Computed values

[r2SCAN+rVV10] a-InGaZnO4 (6.9 OH/nm²), band of the bend of OH bonded to two Zn (mixed with the bend of OH bonded to Ga; bend of OH bonded to Al and In; the higher in wavenumber of 2 such; one mode per cell) at the reacting site before the step O-H* + O-AlCl2* → (O)2AlCl* + HCl (earlier: AlCl3 monomer binds at O-H and loses Cl as HCl), 1.2 nm² cell (remark: not checked against measurements; one small patch, and a learned potential made the glass; other bonds also changed, which the equation doesn't show): absolute IR intensity A per cell (E-field perpendicular to the surface) = 3.1 km/mol
[RPBE ΔSCF on r2SCAN+rVV10 geometries] adsorbate-free Mo (110) facet, Si atom (in C4H11NSi; bonded to 2 H and N, and to 3 Mo of the surface) of reacted SiH3(NEt2) (split into C4H11NSi (on Mo) and 2 × H (on Mo)), coverage 0.89 per nm² (remark: its lab check passed, but had no case like this; other products may be lower): Si 2p3/2 BE (vs. EF, one-point calibration to experiment) = 100.11 eV
[r²SCAN] β-Ga2O3 (space group C2/m), C on O's site next to Ca on Ga's site, in its lowest form at each charge (remark: not checked against measurements): Ω_rel at q = 0 = 13.8 Å³
[HISS] Si on Ga's site with added H near the interface of Si3N4 on the polar faces of GaN, 3.3 Å into the GaN from interface 1, the Ga face, (0001), of GaN against Si3N4 (remark: one site in one model; shallow levels aren't counted; the passivant doesn't stay bonded at the defect; its depth differs with its charge): most stable defect charge state with the Fermi energy at the valence-band maximum of GaN = 2 e, equilibrium charge state with EF at the conduction band edge of GaN = 0.00 e
[DD-r2SCAN] monoclinic HfO2 (space group P21/c), Ba on Hf's site next to Ta on Hf's site, net spin 1 μB at charge 0 and 0 μB at charge -1, in a metastable form at charge -1 (remark: one charge is never the lowest (negative U); such values missed their lab check): E_rel (q = 0, from the q = -1 geometry) = 1.32 eV, Huang-Rhys parameter for charge state 0, from the relaxed geometry of charge state -1 = 54, 1D effective phonon energy ħΩ, charge 0, 0/-1 CCD = 21 meV, E_rel (q = -1, from the q = 0 geometry) = 1.70 eV, Huang-Rhys parameter for charge state -1, from the relaxed geometry of charge state 0 = 68, 1D effective phonon energy ħΩ, charge -1, 0/-1 CCD = 22 meV
[r2SCAN-D4//ωB97X-D3(BJ)] gas-phase ion-pair formation e⁻ + CrCp(CO)(NO) → Cr(CO)(NO)⁺ + Cp⁻ + e⁻ (remark: not checked against measurements): thermochemical threshold at 0 K = 9.69 eV
[r2SCAN+rVV10] otherwise clean Ge(001)-2×1, reaction SnH2* → SnH* + H* (decomposition of an adsorbed fragment; the group's H moves to a surface Ge atom that is bonded to its site) bridging neighbouring atoms of two dimers in one row (Ge and Ge), 2.56 nm² cell (remark: the surface rearranged as it relaxed): ZPE correction to Ea = -0.06 eV
[r²SCAN] a Si vacancy near the interface of SiO2 on Si(111), 1.5 Å into the Si from interface 2, at a site bonded to 4 Si (remark: one site in one model; one charge is only metastable; the defect moves or rebonds away from this site; the same calculation in HSE06 missed its lab check): (+2/+1) charge transition level above the Si VBM = -0.69 eV
[rev-vdW-DF2] CH3O adsorbed at Ru(10-15) with 1.2 nm⁻² of pre-adsorbed chd, 1.69 nm² cell, chd: 1,3-cyclohexadiene (remark: this method missed its lab check on clean surfaces; the clean surface's cell may differ in width): weakening of adsorption relative to the clean surface (positive if weaker) = 0.13 eV
[HISS] nitrogen on the oxygen site near the interface of SiO2 on polar-face GaN, 1.3 Å into the amorphous SiO2 from interface 1, the Ga face, (0001), of GaN against SiO2, at a site bonded to 1 Ga + 1 Si (remark: one site in one model; includes a wider rearrangement of the stack; not converged with the cell's size; the same calculation in HSE06 missed its lab check): ε(+3/0) − E_VBM, GaN = 1.42 eV
[harmonic transition-state theory on optB88-vdW//rev-vdW-DF2] surface step WBr5* + Si* → WBr4* + SiBr* on the Si-terminated tetragonal WSi2(112) surface carrying 14.5 preadsorbed Si per nm², 1.24 nm² cell (remark: the same calculation in rev-vdW-DF2 missed its lab check on clean surfaces' barriers; it may split as it lands; the surface itself rearranges; the search may have missed a lower arrangement of the layer; only an estimate, as no saddle converged; may be too fast, as any rise to the separated fragments isn't counted): log10 k_fwd (s⁻¹ per site, unit coverages) at 200 °C = -3.8, log10 k_fwd (s⁻¹ per site, unit coverages) at 300 °C = -0.9, log10 k_fwd (s⁻¹ per site, unit coverages) at 400 °C = 1.1
[r2SCAN-D4/SMD//B3LYP-D4] aqueous cleavage of the Ge-O bond of GeF3-OSi(OH)3 (a cluster model of a silicate of Ge) by acid hydrolysis with H3O⁺, 3 further explicit waters, etchant at 1 mol/L, associative path (remark: this method missed its lab check): Gibbs energy change ΔG for forming the prereaction complex from the separated reactants at 25 °C = 28.0 kJ mol⁻¹, ΔG‡(TS1) vs. separated reactants (Ge–O formation + H transfer, 25 °C) = 25.0 kJ mol⁻¹, Gibbs free energy of the first intermediate (adduct) relative to the separated reactants at 25 °C = 0.2 kJ mol⁻¹, relative free energy of TS2 at 25 °C (Ge-O bond formation, separated reactants taken as zero) = 12.6 kJ mol⁻¹, Gibbs free energy of the second intermediate (adduct) relative to the separated reactants at 25 °C = -15.0 kJ mol⁻¹, G_rel of the 3rd intermediate (adduct, T = 25 °C, zero at isolated reactants) = -17.1 kJ mol⁻¹
[RPBE] a single Au adatom at a B step (with a triangular microfacet) of Re(0001): adsorption energy difference between the foot of the step and the terrace (step minus terrace, negative if the step is favored) = -0.251 eV
[HSE06 ΔSCF on r2SCAN geometries] amorphous In-Ga-Zn-O (In:Ga:Zn = 1:4:1), In atom (with a share of the trapped electrons; neighbours O at 2.23, 2.33, 2.41 and 2.53 Å; nearest metal Ga at 3.05 Å; 3.9 Å from the defect) at interstitial H (charge -1; as a hydroxyl; nearest metals Ga at 2.3 Å, Ga at 2.5 Å, Ga at 2.5 Å, Ga at 2.6 Å and Ga at 2.7 Å) (remark: not checked against measurements; a learned potential made the glass; it may ionize in a larger cell; metals trap two of the electrons, and in HSE06 such forms are almost never as stable as charge +1; without the cell's charged background, about 0.2 eV higher per unit of positive charge): In 3d core-level binding energy shift relative to the In average in the defect-free film = -0.85 eV
[HSE06] amorphous Al2O3 on an amorphous InGaZnO4 substrate, added In atom (bonded to 5 O at 2.01 to 2.13 Å; 5.1 Å into the amorphous Al2O3 from the interface) at In on Al's site (charge 0; 5.1 Å into the amorphous Al2O3 from the interface) in a stack (remark: one small model of the interface): ground-state IAO charge of In = 1.30 e
[r2SCAN+rVV10] NH2 on the fluorinated (111) surface of bixbyite Y2O3 carrying 9.3 F atoms per nm², coverage 0.52 per nm², intact (remark: one of several forms of this termination): shortest interfacial N-Y bond, adsorbate N to substrate Y = 2.50 Å, largest change in d(N–H) from the free to the adsorbed molecule = -0.005 Å
[TASK] H interstitial near the Al2SiO5/GaN(0001) interface, 1.8 Å into the amorphous Al2SiO5 from interface 1, the Ga face, (0001), of GaN against Al2SiO5, bonded to 1 O at charge +1, bonded to 1 Si at charge -1 (remark: one site in one model; a metastable level in HSE06; includes a wider rearrangement of the stack; the H stays a proton, with its electrons on the stack's own atoms; not converged with the cell's size; the same calculation in HSE06 missed its lab check): ε(0/-1) − E_VBM, GaN = 0.75 eV
[ωB97M-V//ωB97X-D3(BJ)] gas-phase dissociation TeCl(NEt2) → TeCl + NEt2 (remark: not checked against measurements): dissociation energy at 0 K = 1.90 eV
[HSE06] alpha-Al2O3 (space group R-3c), Pt on Al's site, charge +2, spin 1/2, about C1 symmetry, nucleus: O with 3 Al at 1.91 to 2.10 Å and 1 Pt at 1.96 Å, 1.96 Å from the atom with the most spin: smallest-magnitude principal value of the ¹⁷O hyperfine tensor = 2.25 MHz, intermediate-magnitude principal value of the ¹⁷O hyperfine tensor = 3.23 MHz, principal component of A(¹⁷O) with the largest absolute value = -13.8 MHz, core-polarization contribution to the ¹⁷O isotropic hyperfine coupling constant = 3.57 MHz
[RPBE//r2SCAN+rVV10] β-Si3N4(0001) with 6.0 NH2 and 6.0 NH per nm², reaction N-H* + Ni(iPr-amd)2 → N-Ni(iPr-amd)* + HiPr-amd (first ligand exchange; iPr-amd = N,N'-diisopropylacetamidinato), 1.50 nm² cell (remark: not checked against measurements): adsorption energy before reaction, E(adsorbed) − E(separated) = 0.49 eV, reaction energy at the most stable site found, from separated reactants to separated products = 0.62 eV, product-complex energy relative to the separated reactants (products adsorbed, not yet desorbed) = 2.46 eV
[r²SCAN] oxygen vacancy near the a-ZrO2/a-Al2O3 interface, 5.2 Å into the amorphous Al2O3 from interface 1, total charge +2, reaction: H in the O vacancy + H on a nearby anion → the vacancy + H2 (remark: one path at one site in one model; the end was held apart, and is no minimum; the end differs between HSE06 and r2SCAN; not checked against measurements): ETS − EFS = 0.10 eV, reaction energy (negative = exothermic) = 0.73 eV
[RPBE on rescaled r2SCAN geometries] Au (space group Fm-3m), interstitial C, under 1 bar each of CH4 and H2, if no compound forms (remark: the same calculation in r2SCAN missed its lab check on heats of solution): log10 of the carbon solubility (atoms per host atom) at 100 °C = -63.9, log10 of the carbon solubility (atoms per host atom) at 400 °C = -33.0, log10 of the carbon solubility (atoms per host atom) at 800 °C = -18.4
[PBE0-D3(BJ)//ωB97X-D3(BJ)] neutral loss of NiPr2 on electron ionization of gaseous WCl5(NiPr2) (products: WCl5⁺ + NiPr2 + 2 e⁻) (remark: not checked against measurements): thermochemical threshold at 0 K = 10.38 eV
[LAK with a full core hole on r2SCAN geometries] amorphous indium-gallium oxide (1:1 In:Ga), hydroxyl's O at interstitial H (charge +1) (remark: such values missed their lab check; a learned potential made the glass; some sites include a lasting rearrangement of the glass): center of gravity of the O K-edge absorption from 528 to 548 eV (mean of the 5 sites coordinated to 2 In, 1 eV broadening, energy scale calibrated to the measured ZnO peak) = 539.24 eV, centre of gravity of the oxygen K-edge absorption spectrum in the range 528–548 eV (broadened by 1 eV, calibrated to the experimental ZnO peak), mean for the 9 sites with 2 In and 1 Ga nearest neighbours = 539.60 eV, center of gravity of the O K-edge absorption from 528 to 548 eV (mean of the 5 sites coordinated to 3 In, 1 eV broadening, energy scale calibrated to the measured ZnO peak) = 539.19 eV, centre of gravity of the oxygen K-edge absorption spectrum in the range 528–548 eV (broadened by 1 eV, calibrated to the experimental ZnO peak), mean for the 9 sites with 1 In and 1 Ga nearest neighbours = 539.70 eV, O K-edge XANES onset energy shift with respect to the same atom in the defect-free host, 32-site average = 1.95 eV, O K-edge absorption onset shift relative to the same atom without the defect, minimum over 32 sites = 0.84 eV
[GGA-PBEsol] Li-substituted polar orthorhombic Hf0.5Zr0.5O2 with Li on 6.25% of cation sites and 4.69% of the O sites vacant to compensate it, stress-free, one quasi-random Hf15Zr15Li2O61 cell (remark: the polar phase is strongly distorted; linear only in small fields): average clamped static dielectric constant = 28.8, εa at fixed strain (static, long axis) = 21.4, ε22(0), electronic plus ionic, at fixed strain = 27.0, static dielectric constant along the polar c axis at fixed strain = 38.0
[PBEsol ΔSCF on r2SCAN+rVV10 geometries] OH-terminated α-cristobalite SiO2(101) bearing 4.9 single Si–OH groups per square nanometer, Si atom (in a molecule with no bond to the surface; bonded to 2 H and 2 N) of intact adsorbed SiH2(NMe2)2, coverage 0.61 per nm² (remark: not checked against measurements): core-level Si 2p3/2 binding-energy shift (relative to Si bonded to 2 H and 2 N in gaseous SiH2(NMe2)2) = 0.46 eV
[GGA-PBEsol] cubic Sc2O3 (space group Ia-3), interstitial Mn, in the lowest form on its migration path (remark: a rival form or path lies close; not checked against measurements): relaxation volume for q = +3, EF at the VBM = 9.8 Å³, relaxation volume in charge state +3 with the Fermi level at the conduction band minimum = 12.7 Å³
[HSE06 ΔSCF on r2SCAN+rVV10 geometries] hydroxylated monoclinic ZrO2(-111), with 4.5 bridging OH per nm², Zr atom (in C2H6NZr; bonded to N, and to 4 O of the surface) of the adsorbed product of the step O-H* + (O)2Zr(NMe2)2* → (O)3Zr(NMe2)* + HNMe2 (earlier: Zr(NMe2)4 binds at O-H and loses NMe2 as HNMe2, then the grafted group loses NMe2 as HNMe2 to another O-H), coverage 0.75 per nm² (remark: not checked against measurements; the product may have lower forms; less sure for a transition metal in a compound): Zr 3d5/2 XPS binding-energy shift relative to Zr bonded to 4 N in gas-phase tetrakis(dimethylamino)zirconium = -0.25 eV
[r²SCAN] Sc-substituted polar orthorhombic HfO2 with Sc on 6.25% of cation sites and 1.56% of the O sites vacant to compensate it, clamped to the polar phase's (001) plane at +3% biaxial strain, in its own lowest orientation, one quasi-random Hf30Sc2O63 cell (remark: not checked against measurements): smallest pseudocubic lattice constant = 4.953 Å, bpc (apc ≤ bpc ≤ cpc) = 5.181 Å, largest of the three pseudocubic cell lengths = 5.397 Å
[ωB97M-V//ωB97X-D3(BJ)] gas-phase dissociation Sc(NH2)(OEt)2⁺ → Sc(OEt)2⁺ + NH2 (remark: not checked against measurements): dissociation energy at 0 K = 1.63 eV
[r²SCAN] In2O3 (Ia-3) with Tl on 1.56% of the In sites (4.8×10²⁰ cm⁻³), periodic array of neutral dopants, site beside 6 O, at the undoped r2SCAN lattice, site symmetry 2 (remark: not checked against measurements; another form is close in energy, and other methods may prefer it): Δa/a per unit doping concentration = 1.45 Å³, calculated Eg(strained) − Eg(unstrained) for the dopant-induced lattice strain alone = -0.012 eV
[HSE06 on r2SCAN geometries] amorphous In-Ga-Zn-O (In:Ga:Zn = 3:2:1), O atom (bonded to 2 Ga and 1 Zn; 3.99 Å from the defect) at interstitial H (charge -1; as a hydroxyl; nearest metals Zn at 2.4 Å, Zn at 2.6 Å, Ga at 2.7 Å, In at 2.7 Å and In at 3.0 Å) (remark: such values missed their lab check; a learned potential made the glass; metals trap two of the electrons, and in HSE06 such forms are almost never as stable as charge +1; includes a lasting rearrangement of the glass): ¹⁷O QCC (C_Q) = 5.56 MHz